Simulation summary

crystal; case; method; remark; log10 of the zero-point-corrected reverse rate per second (at 125 °C); log10 of the zero-point-corrected reverse rate per second (at 400 °C)
•Si≡O3 defect near the interface of SiO2 on Si-strained Si0.75Ge0.25(001); 3.6 Å into the amorphous SiO2 from interface 2, total charge 0, reaction: Si• + H2O → Si-OH + H; RPBE + transition-state theory with a kT/h prefactor; "one path at one site in one model; the bonds that change differ from those named; the released atom ends up bonded, not free; more than one step, with one saddle converged; not checked against measurements"; -6.4; 1.7
SiO2/Si0.5Ge0.5(001) strained to Si; Si dangling bond (backed by two Si and one Ge, a centre of the Pb family) near the interface, 0.9 Å into the Si0.5Ge0.5 from interface 1, total charge 0, reaction: Si-H → bare Si + H in a nearby bond; RPBE + transition-state theory with a kT/h prefactor; "one path at one site in one model; more than one step, with one saddle converged; the products have a lower arrangement; the same calculation in HSE06 missed its lab check"; 7.1; 9.7